DFT results

[HSE12s] CdGa2Se2Te2 in P1, #1: computed largest eigenvalue gap in the neighborhood of the Fermi level = 2.069 eV, computed electronic gap between occupied and empty levels = 2.069 eV
[PBEsol] GeSi6C in R3m: cell volume per atom = 18.0 Å³ per atom
[SOGGA] rubidium strontium chromium oxide (Rb2SrCr2O8) in R-3m, #166: cell volume per atom = 15.6 Å³ per atom
[PET-OMat-S (machine-learned potential)] Al3Au2NiSc2Zr(010) slab in Amm2, #38, 6.2 Å film: surface energy per unit area = 1.42 J/m^2
[PBEsol] LaRuGe3 in I4mm, neutral Ge vacancy (5-fold site), 25-atom cell, from the pure elements: defect formation energy = 2.37 eV
[OFR2] chromium palladium telluride (CrPd14Te) in P4/mmm, #123, neutral v_Pd defect (site 3 of 5), 32-atom cell: density of states within about 0.4 eV of the Fermi energy = 1.354 states/eV per atom, spin polarisation of the electronic states near the Fermi level = -1.31 %, largest atomic spin magnetic moment = 0.722 μB
[PBEsol] CsRbHCl in R3m: bulk elastic modulus = 12 GPa
[RS-DDH] weissbergite (thallium antimony disulfide) in P-1, #2: computed largest eigenvalue gap in the neighborhood of the Fermi level = 1.495 eV, computed electronic gap between occupied and empty levels = 1.495 eV [experiment: band gap 1.67 eV (direct)]
[r2SCAN] cobalt palladium selenide (CoPd3Se6) in R-3, #148: a-axis length = 6.368 Å, c-axis length = 16.84 Å
[r2SCAN] Sc-Au-Ag compound Sc2Au3Ag in P4mm, #99, (110)-oriented surface, 5.0 Å film: nearest-neighbor distance averaged over all atoms = 2.795 Å, vertical distance between the film's topmost and bottommost nuclei = 2.527 Å, shortest nearest-neighbor distance = 2.773 Å
[r2SCAN] tantalum aluminum carbide (Ta2AlC) in R3m, #160: density of states within about 0.4 eV of the Fermi energy = 0.292 states/eV per atom
[PBEsol] Ca-Y-In compound CaY2In9 in P4/mmm, #123: density of states within about 0.4 eV of the Fermi energy = 0.449 states/eV per atom